Relaxed structures from a DFT study of F on O's site in a stack of monoclinic HfO2(001) between TiN(111) electrodes

They can include metastable forms and reference structures, such as a clean host or a free molecule. Learned potentials proposed many of the starting structures, and made any amorphous part.

A periodic cell (FHf72N60O143Ti80, net moment 0.4 μB), relaxed in r2SCAN:
356
Lattice="15.3412 0 0 0 10.3626 0 -0.6477 1.15 25.4566" pbc="T T T"
Ti 14.102 2.771 0.006
Ti 4.852 7.96 0.016
Ti 9.403 0.084 0.141
Ti 0.279 0.217 0.08
Ti 6.443 0.167 0.079
Ti 1.739 2.72 0.112
Ti 4.874 2.7 0.061
Ti 7.956 2.78 0.096
Ti 9.413 5.331 0.114
Ti 0.238 5.402 0.102
Ti 1.736 7.936 0.118
Ti 7.899 7.947 0.072
N 1.848 0.997 1.14
N 11.029 1.015 1.134
N 14.072 1.048 1.138
N 3.337 3.596 1.135
N 6.396 3.629 1.137
N 12.547 3.646 1.125
N 1.83 6.18 1.117
N 4.847 6.191 1.124
N 11.021 6.197 1.108
N 14.033 6.235 1.141
N 0.229 8.806 1.149
N 12.526 8.823 1.109
N 4.85 1.002 1.152
N 7.931 1.031 1.227
N 0.257 3.617 1.159
N 9.493 3.595 1.172
N 7.926 6.205 1.177
N 9.474 8.743 1.185
N 3.321 8.772 1.158
N 6.403 8.772 1.173
Ti 3.33 1.841 2.334
Ti 12.554 1.874 2.293
Ti 1.821 4.484 2.336
Ti 4.859 4.461 2.298
Ti 11.029 4.478 2.313
Ti 14.05 4.477 2.315
Ti 3.326 7.027 2.31
Ti 12.534 7.049 2.276
Ti 4.864 9.646 2.335
Ti 1.811 9.655 2.339
Ti 11.017 9.658 2.341
Ti 14.051 9.659 2.308
Ti 0.271 1.879 2.386
Ti 6.418 1.891 2.377
Ti 9.454 1.906 2.375
Ti 7.915 4.478 2.368
Ti 6.406 7.038 2.361
Ti 0.248 7.075 2.368
Ti 9.468 7.08 2.351
Ti 7.934 9.639 2.393
N 12.529 0.17 3.566
N 1.795 2.728 3.597
N 4.857 2.737 3.58
N 7.939 2.755 3.615
N 11.014 2.758 3.584
N 14.059 2.754 3.569
N 0.258 5.328 3.583
N 3.324 5.326 3.578
N 6.391 5.329 3.586
N 9.476 5.334 3.601
N 12.53 5.354 3.562
N 1.792 7.907 3.593
N 4.86 7.911 3.579
N 7.937 7.915 3.611
N 11.008 7.932 3.585
N 14.05 7.937 3.564
N 0.254 10.505 3.586
N 3.321 10.502 3.587
N 6.394 10.511 3.596
N 9.482 10.516 3.608
Ti 1.778 0.993 4.849
Ti 4.849 0.99 4.82
Ti 7.927 1.031 4.829
Ti 14.066 1.032 4.811
Ti 0.265 3.621 4.81
Ti 3.314 3.58 4.809
Ti 6.4 3.602 4.822
Ti 12.528 3.606 4.823
Ti 1.774 6.176 4.841
Ti 4.842 6.167 4.806
Ti 7.932 6.216 4.833
Ti 10.999 6.223 4.846
Ti 14.072 6.215 4.806
Ti 0.265 8.8 4.806
Ti 3.312 8.758 4.82
Ti 6.399 8.782 4.83
Ti 12.531 8.785 4.821
Ti 11.005 1.044 4.85
Ti 9.459 3.613 4.865
Ti 9.459 8.793 4.871
N 0.257 1.844 6.023
N 3.327 1.848 6.023
N 6.395 1.857 6.013
N 9.483 1.886 6.019
N 12.495 1.929 6.041
N 1.802 4.427 6.028
N 4.842 4.484 5.992
N 7.913 4.462 6.049
N 11.006 4.488 6.034
N 14.074 4.468 6.004
N 0.256 7.026 6.022
N 3.328 7.029 6.022
N 6.389 7.035 6.012
N 9.486 7.067 6.022
N 12.497 7.108 6.038
N 1.801 9.608 6.031
N 14.075 9.646 6.004
N 4.838 9.663 5.994
N 11.006 9.668 6.034
N 7.914 9.642 6.052
Ti 1.779 2.694 7.146
Ti 14.078 2.707 7.095
Ti 4.894 2.769 7.062
Ti 6.396 5.288 7.124
Ti 9.45 5.373 7.131
Ti 12.607 5.364 7.075
Ti 1.776 7.872 7.146
Ti 4.897 7.948 7.065
Ti 14.079 7.887 7.098
Ti 6.394 10.468 7.119
Ti 12.608 10.544 7.076
Ti 9.449 10.556 7.13
Ti 7.924 2.69 7.198
Ti 0.254 5.247 7.156
Ti 3.345 5.296 7.171
Ti 7.925 7.866 7.199
Ti 0.251 10.427 7.159
Ti 3.344 10.476 7.175
Ti 11.003 2.834 7.264
Ti 11.002 8.012 7.264
O 13.936 1.047 8.446
O 3.35 3.431 8.383
O 13.929 6.228 8.45
O 3.35 8.612 8.384
O 6.253 3.529 8.462
O 6.26 8.715 8.459
O 7.918 0.885 8.55
O 0.429 3.544 8.552
O 7.912 6.069 8.552
O 0.427 8.73 8.552
O 11.203 2.881 9.293
O 11.201 8.063 9.295
Hf 4.229 1.77 9.629
Hf 4.224 6.951 9.632
Hf 9.526 1.877 9.678
Hf 9.522 7.058 9.681
Hf 15.012 2.066 9.848
Hf 2.168 4.53 9.789
Hf 15.013 7.252 9.847
Hf 2.162 9.708 9.795
Hf 7.286 4.515 9.925
Hf 12.247 4.479 9.864
Hf 7.288 9.699 9.926
Hf 12.249 9.655 9.856
O 5.597 0.494 10.322
O 5.595 5.675 10.323
O 10.668 5.581 10.441
O 10.654 10.735 10.421
O 0.566 5.577 10.457
O 0.563 10.757 10.462
O 13.779 3.398 10.835
O 13.774 8.579 10.83
O 8.741 3.342 10.943
O 3.54 3.319 10.971
O 3.535 8.501 10.975
O 8.738 8.523 10.953
O 3.157 0.718 11.184
O 8.293 0.773 11.236
O 13.491 0.826 11.204
O 3.155 5.899 11.191
O 8.293 5.951 11.238
O 13.496 6.006 11.216
O 0.985 3.203 11.405
O 0.981 8.383 11.405
O 6.309 3.546 11.597
O 6.3 8.724 11.589
O 11.475 3.644 11.848
O 11.473 8.813 11.887
Hf 4.724 4.777 12.12
Hf 14.933 4.772 12.116
Hf 14.911 9.945 12.121
Hf 4.723 9.962 12.122
Hf 9.844 4.803 12.21
Hf 9.85 9.998 12.205
Hf 2.432 2.207 12.532
Hf 12.684 2.223 12.548
Hf 2.43 7.391 12.539
Hf 7.563 2.233 12.561
Hf 7.543 7.41 12.551
Hf 12.678 7.382 12.568
O 5.955 6.183 12.949
O 0.888 0.879 12.995
O 5.961 0.999 12.95
O 11.046 1.086 12.963
O 0.882 6.075 13.002
O 11.052 6.217 13.024
O 4.025 3.311 13.519
O 14.281 3.262 13.508
O 14.247 8.443 13.506
O 4.027 8.491 13.524
O 9.139 3.307 13.573
O 9.149 8.475 13.58
O 3.582 0.67 13.78
O 8.696 0.664 13.821
O 13.821 5.784 13.825
O 3.585 5.855 13.79
O 8.674 5.858 13.825
O 13.819 10.977 13.814
O 1.619 3.013 14.284
O 1.611 8.205 14.284
O 6.755 8.191 14.347
O 6.751 3.006 14.351
O 11.956 2.925 14.485
O 11.956 8.019 14.536
Hf 0.038 1.704 14.75
Hf 5.117 1.778 14.757
Hf 10.259 1.778 14.8
Hf 0.015 6.931 14.763
Hf 5.13 6.955 14.767
Hf 10.173 7.05 14.757
Hf 13.266 4.285 15.192
Hf 2.897 4.372 15.171
Hf 8.014 4.369 15.199
Hf 2.906 9.546 15.175
Hf 13.141 9.529 15.224
Hf 7.99 9.582 15.215
F 11.495 5.476 15.5
O 11.44 10.641 15.516
O 1.271 5.574 15.584
O 6.396 5.582 15.581
O 1.277 10.729 15.583
O 6.365 10.757 15.579
O 14.738 3.22 16.14
O 4.463 3.265 16.134
O 4.466 8.441 16.141
O 9.615 3.294 16.179
O 14.706 8.414 16.164
O 9.569 8.476 16.182
O 9.115 0.754 16.411
O 4.017 5.903 16.421
O 9.226 5.927 16.405
O 14.231 5.887 16.429
O 4.001 11.086 16.405
O 14.244 11.078 16.428
O 2.112 3.625 16.991
O 7.221 3.612 16.998
O 2.114 8.793 17.003
O 7.211 8.792 17.022
O 12.409 3.729 17.082
O 12.408 8.902 17.137
Hf 0.481 4.821 17.421
Hf 5.569 4.799 17.402
Hf 0.464 9.981 17.419
Hf 5.55 9.976 17.402
Hf 10.68 9.983 17.404
Hf 10.663 4.756 17.48
Hf 3.33 2.21 17.809
Hf 8.441 2.203 17.828
Hf 13.589 2.205 17.84
Hf 3.336 7.387 17.827
Hf 8.462 7.396 17.842
Hf 13.583 7.388 17.853
O 11.853 1.138 18.09
O 11.845 6.31 18.069
O 1.674 1.049 18.166
O 6.82 0.988 18.218
O 1.694 6.217 18.197
O 6.84 6.17 18.225
O -0.198 3.337 18.766
O 4.896 3.318 18.758
O 10.011 3.306 18.791
O -0.193 8.513 18.806
O 4.897 8.498 18.769
O 10.016 8.499 18.794
O 9.549 5.828 19.038
O 4.445 11.04 19.025
O 9.532 11.012 19.006
O 4.463 5.86 19.059
O 14.684 5.863 19.054
O 14.671 11.03 19.054
O 2.544 2.945 19.634
O 7.63 2.971 19.611
O 7.651 8.136 19.647
O 12.864 2.826 19.736
O 2.545 8.114 19.66
O 12.853 8.013 19.766
Hf 11.148 1.713 20.006
Hf 6.011 1.758 20.03
Hf 6.034 6.928 20.05
Hf 11.132 6.926 20.028
Hf 0.886 1.779 20.057
Hf 0.88 6.966 20.084
Hf 3.727 4.38 20.435
Hf 14.023 4.374 20.445
Hf 3.733 9.565 20.421
Hf 8.892 4.35 20.472
Hf 8.875 9.583 20.457
Hf 14.027 9.552 20.483
O 12.307 5.448 20.647
O 12.313 10.6 20.686
O 2.103 5.556 20.811
O 2.107 10.729 20.775
O 7.287 5.587 20.96
O 7.246 10.759 20.96
O 10.547 3.284 21.322
O 0.209 3.225 21.409
O 5.295 3.227 21.372
O 5.319 8.415 21.37
O 10.456 8.449 21.398
O 0.199 8.395 21.481
O 4.873 11.055 21.634
O 9.947 11.058 21.553
O 4.911 5.833 21.709
O -0.272 5.855 21.71
O 9.953 5.876 21.654
O -0.27 11.041 21.689
O 8.094 3.463 22.178
O 2.931 3.658 22.233
O 13.263 3.829 22.349
O 7.997 8.709 22.288
O 2.992 8.878 22.267
O 13.272 9.056 22.473
Hf 6.423 4.597 22.641
Hf 1.268 4.747 22.73
Hf 11.529 4.771 22.686
Hf 6.317 9.856 22.668
Hf 11.452 9.917 22.703
Hf 1.315 9.945 22.751
Hf 14.042 2.036 22.866
Hf 4.03 2.143 22.948
Hf 4.101 7.319 22.932
Hf 14.081 7.257 22.921
Hf 9.397 7.449 22.946
Hf 9.688 2.294 22.958
O 12.106 1.467 23.089
O 12.173 6.617 23.157
O 2.262 1.256 23.326
O 2.473 6.271 23.316
O 5.67 3.118 24.068
O 5.722 8.306 24.087
O -0.12 3.079 24.184
O 7.367 5.637 24.15
O 4.531 10.795 24.23
O 7.256 10.786 24.234
O 10.123 10.933 24.24
O 8.72 2.96 24.546
Ti 11.929 1.302 25.252
Ti 2.648 6.416 25.335
Ti 11.922 6.498 25.271
Ti 2.676 1.198 25.358
Ti 10.388 3.896 25.422
Ti 10.342 9.102 25.409
Ti 13.43 9.13 25.42
Ti 5.775 6.52 25.454

A periodic cell (FHf72N60O143Ti80, net moment 0.8 μB), relaxed in HSE06:
356
Lattice="15.3412 0 0 0 10.3626 0 -0.6477 1.15 25.4566" pbc="T T T"
Ti 6.418 5.38 0.045
Ti 4.817 7.98 0.044
Ti 14.063 7.982 0.017
Ti 0.259 0.227 0.125
Ti 6.428 0.173 0.118
Ti 1.71 2.72 0.135
Ti 4.852 2.7 0.108
Ti 7.95 2.765 0.125
Ti 14.08 2.778 0.057
Ti 9.391 5.336 0.142
Ti 0.216 5.411 0.116
Ti 7.861 7.961 0.114
Ti 9.394 0.104 0.177
Ti 1.721 7.94 0.153
N 11.017 1.021 1.146
N 1.81 6.19 1.147
N 4.832 6.194 1.15
N 11.004 6.197 1.125
N 12.512 8.83 1.142
N 1.836 1.009 1.167
N 4.826 1.014 1.186
N 7.913 1.022 1.249
N 14.058 1.05 1.171
N 0.247 3.619 1.188
N 3.316 3.591 1.151
N 6.39 3.635 1.157
N 9.488 3.601 1.189
N 12.529 3.657 1.157
N 7.914 6.211 1.198
N 14.015 6.24 1.178
N 0.21 8.805 1.184
N 3.299 8.782 1.183
N 6.384 8.769 1.202
N 9.457 8.753 1.198
Ti 3.295 1.841 2.348
Ti 12.538 1.878 2.288
Ti 1.824 4.489 2.314
Ti 4.821 4.456 2.3
Ti 11.023 4.481 2.323
Ti 14.036 4.483 2.332
Ti 3.316 7.039 2.313
Ti 9.443 7.079 2.334
Ti 12.503 7.052 2.268
Ti 4.846 9.648 2.324
Ti 1.795 9.658 2.33
Ti 11.009 9.664 2.345
Ti 14.036 9.665 2.331
Ti 0.261 1.877 2.408
Ti 6.426 1.896 2.392
Ti 9.428 1.915 2.353
Ti 7.886 4.497 2.382
Ti 6.402 7.033 2.365
Ti 0.227 7.081 2.397
Ti 7.918 9.657 2.411
N 9.468 0.163 3.61
N 12.511 0.176 3.571
N 1.781 2.736 3.604
N 4.84 2.74 3.582
N 7.924 2.763 3.621
N 11.004 2.764 3.582
N 14.038 2.764 3.576
N 0.244 5.332 3.577
N 3.306 5.328 3.582
N 6.375 5.337 3.588
N 9.458 5.342 3.602
N 12.512 5.361 3.564
N 1.774 7.914 3.6
N 4.84 7.909 3.582
N 7.923 7.92 3.612
N 10.996 7.935 3.581
N 14.032 7.945 3.571
N 0.237 10.509 3.589
N 3.302 10.507 3.595
N 6.375 10.521 3.603
Ti 4.861 0.965 4.815
Ti 7.928 1.065 4.836
Ti 10.988 1.052 4.84
Ti 14.025 1.062 4.833
Ti 3.291 3.576 4.823
Ti 6.359 3.618 4.832
Ti 12.534 3.591 4.831
Ti 0.272 3.664 4.795
Ti 1.747 6.135 4.834
Ti 4.85 6.141 4.796
Ti 10.985 6.229 4.838
Ti 14.031 6.242 4.823
Ti 7.937 6.256 4.846
Ti 0.271 8.843 4.805
Ti 3.284 8.756 4.828
Ti 6.358 8.798 4.83
Ti 12.543 8.771 4.826
Ti 1.744 0.954 4.852
Ti 9.433 3.604 4.855
Ti 9.437 8.783 4.867
N 0.245 1.845 6.017
N 3.315 1.853 6.019
N 6.375 1.86 5.998
N 9.492 1.898 5.987
N 12.454 1.937 6.028
N 1.799 4.435 6.008
N 4.801 4.487 5.969
N 7.889 4.466 6.032
N 10.993 4.5 6.008
N 14.065 4.473 5.981
N 0.246 7.025 6.014
N 3.318 7.035 6.014
N 6.37 7.037 5.996
N 9.499 7.077 5.994
N 12.458 7.114 6.023
N 1.801 9.615 6.014
N 7.892 9.644 6.034
N 4.796 9.664 5.97
N 10.993 9.68 6.008
N 14.064 9.651 5.984
Ti 4.911 2.799 7.047
Ti 4.917 7.976 7.046
Ti 1.738 2.737 7.108
Ti 14.053 2.702 7.079
Ti 0.253 5.203 7.131
Ti 3.328 5.302 7.126
Ti 6.362 5.261 7.098
Ti 9.426 5.399 7.091
Ti 12.62 5.384 7.056
Ti 1.739 7.911 7.109
Ti 14.05 7.879 7.081
Ti 0.249 10.381 7.135
Ti 6.361 10.444 7.093
Ti 3.329 10.482 7.131
Ti 9.425 10.586 7.09
Ti 12.618 10.565 7.058
Ti 7.928 2.661 7.161
Ti 10.989 2.848 7.222
Ti 7.926 7.84 7.158
Ti 10.986 8.026 7.218
O 13.927 1.061 8.42
O 3.325 3.403 8.364
O 6.243 3.53 8.439
O 13.923 6.241 8.423
O 3.327 8.583 8.364
O 6.25 8.716 8.434
O 7.91 0.885 8.532
O 0.412 3.545 8.54
O 7.902 6.068 8.531
O 0.411 8.73 8.539
O 11.198 2.886 9.244
O 11.194 8.067 9.244
Hf 4.241 1.755 9.607
Hf 9.541 1.861 9.645
Hf 4.236 6.935 9.609
Hf 9.538 7.038 9.646
Hf 15.017 2.051 9.826
Hf 2.185 4.521 9.774
Hf 12.243 4.458 9.846
Hf 15.018 7.238 9.825
Hf 12.245 9.631 9.837
Hf 2.181 9.701 9.779
Hf 7.298 4.507 9.892
Hf 7.3 9.692 9.892
O 5.611 0.489 10.31
O 5.608 5.67 10.31
O 0.593 5.581 10.449
O 10.695 10.759 10.433
O 10.711 5.606 10.456
O 0.59 10.76 10.453
O 13.79 3.399 10.818
O 13.786 8.58 10.811
O 8.749 3.329 10.917
O 8.744 8.51 10.923
O 3.552 3.304 10.954
O 3.548 8.486 10.957
O 3.18 0.706 11.174
O 8.315 0.758 11.215
O 13.528 0.83 11.195
O 3.178 5.886 11.18
O 8.316 5.936 11.215
O 13.533 6.01 11.205
O 1.002 3.201 11.389
O 0.997 8.38 11.388
O 6.326 3.542 11.575
O 6.316 8.72 11.566
O 11.473 3.609 11.805
O 11.47 8.779 11.838
Hf 4.745 4.766 12.106
Hf 14.953 4.764 12.101
Hf 14.933 9.936 12.105
Hf 4.745 9.952 12.108
Hf 9.86 4.793 12.192
Hf 9.867 9.988 12.185
Hf 2.444 2.195 12.523
Hf 7.576 2.223 12.542
Hf 12.694 2.212 12.538
Hf 2.442 7.379 12.529
Hf 7.555 7.401 12.53
Hf 12.686 7.372 12.558
O 5.977 0.991 12.944
O 5.969 6.176 12.941
O 0.905 0.872 12.993
O 11.076 1.052 12.975
O 0.899 6.068 13
O 11.078 6.186 13.036
O 4.032 3.305 13.507
O 14.286 3.258 13.496
O 14.254 8.436 13.492
O 4.033 8.486 13.513
O 9.144 3.3 13.556
O 9.154 8.466 13.56
O 3.604 0.666 13.777
O 8.717 0.657 13.809
O 3.607 5.85 13.785
O 13.845 5.781 13.821
O 8.693 5.852 13.81
O 13.843 10.973 13.81
O 1.633 3.011 14.269
O 6.764 3.003 14.33
O 1.625 8.203 14.269
O 6.768 8.189 14.325
O 11.956 2.94 14.453
O 11.95 8.046 14.494
Hf 0.055 1.702 14.745
Hf 5.134 1.777 14.75
Hf 10.183 7.049 14.74
Hf 10.274 1.774 14.789
Hf 0.032 6.928 14.757
Hf 5.147 6.953 14.758
Hf 13.276 4.282 15.186
Hf 2.908 4.37 15.168
Hf 8.023 4.365 15.19
Hf 2.917 9.543 15.172
Hf 13.151 9.528 15.219
Hf 7.997 9.58 15.207
F 11.527 5.504 15.515
O 11.467 10.662 15.533
O 1.289 5.575 15.589
O 6.41 5.581 15.582
O 1.296 10.732 15.589
O 6.38 10.757 15.582
O 14.742 3.215 16.132
O 4.47 3.261 16.129
O 4.474 8.438 16.136
O 9.618 3.292 16.169
O 14.711 8.41 16.156
O 9.571 8.473 16.168
O 9.133 0.751 16.407
O 4.038 5.901 16.423
O 9.245 5.924 16.397
O 14.255 5.88 16.43
O 4.022 11.082 16.411
O 14.266 11.072 16.431
O 2.123 3.616 16.982
O 7.231 3.605 16.986
O 2.125 8.784 16.993
O 7.219 8.786 17.009
O 12.407 3.707 17.054
O 12.404 8.873 17.106
Hf 0.501 4.819 17.423
Hf 5.583 4.793 17.402
Hf 0.484 9.981 17.421
Hf 5.566 9.972 17.405
Hf 10.695 9.982 17.397
Hf 10.675 4.75 17.476
Hf 3.34 2.207 17.818
Hf 8.446 2.197 17.83
Hf 13.599 2.204 17.843
Hf 3.346 7.385 17.834
Hf 8.47 7.392 17.84
Hf 13.596 7.387 17.855
O 11.881 1.113 18.113
O 11.873 6.282 18.094
O 1.695 1.038 18.187
O 6.83 0.984 18.229
O 1.713 6.21 18.213
O 6.852 6.164 18.233
O -0.193 3.338 18.767
O 4.903 3.318 18.764
O 10.012 3.307 18.788
O -0.186 8.515 18.803
O 4.902 8.499 18.773
O 10.019 8.497 18.785
O 9.567 5.826 19.037
O 4.465 11.042 19.047
O 9.556 11.012 19.006
O 4.482 5.86 19.07
O 14.706 5.869 19.064
O 14.693 11.04 19.065
O 2.549 2.957 19.63
O 7.64 2.97 19.611
O 7.663 8.135 19.641
O 12.856 2.863 19.709
O 12.852 8.042 19.741
O 2.552 8.128 19.656
Hf 11.16 1.721 20.01
Hf 6.028 1.756 20.046
Hf 11.151 6.924 20.028
Hf 0.9 1.785 20.073
Hf 6.051 6.926 20.056
Hf 0.892 6.976 20.093
Hf 3.734 4.382 20.45
Hf 3.739 9.57 20.443
Hf 8.901 4.354 20.483
Hf 14.032 4.378 20.458
Hf 8.903 9.577 20.454
Hf 14.032 9.561 20.494
O 12.344 5.489 20.696
O 12.347 10.65 20.724
O 2.118 5.572 20.835
O 2.123 10.742 20.805
O 7.291 5.58 20.975
O 7.267 10.747 20.96
O 10.547 3.286 21.332
O 0.214 3.236 21.417
O 5.293 3.22 21.387
O 5.327 8.407 21.384
O 10.482 8.456 21.389
O 0.196 8.402 21.481
O 9.963 11.059 21.561
O 4.924 5.831 21.736
O -0.261 5.864 21.736
O 9.97 5.88 21.652
O -0.26 11.047 21.716
O 4.905 11.043 21.68
O 8.097 3.461 22.181
O 2.93 3.649 22.233
O 13.257 3.804 22.335
O 8.039 8.688 22.277
O 2.994 8.87 22.273
O 13.261 9.037 22.445
Hf 6.432 4.582 22.653
Hf 1.288 4.763 22.737
Hf 11.544 4.771 22.713
Hf 6.373 9.828 22.657
Hf 11.461 9.927 22.723
Hf 1.322 9.942 22.776
Hf 14.031 2.031 22.906
Hf 4.02 2.139 22.985
Hf 9.698 2.299 22.983
Hf 4.11 7.327 22.961
Hf 14.059 7.26 22.951
Hf 9.465 7.456 22.969
O 12.094 1.467 23.136
O 12.132 6.637 23.192
O 2.486 6.274 23.344
O 2.254 1.253 23.351
O 5.646 3.13 24.093
O 5.711 8.328 24.106
O -0.148 3.072 24.227
O 7.311 5.613 24.198
O 4.475 10.835 24.317
O 7.221 10.772 24.26
O 10.1 10.949 24.267
O 8.7 2.961 24.557
Ti 11.917 1.303 25.286
Ti 2.635 6.424 25.35
Ti 11.918 6.498 25.304
Ti 2.647 1.197 25.387
Ti 10.391 3.899 25.434
Ti 10.337 9.116 25.422
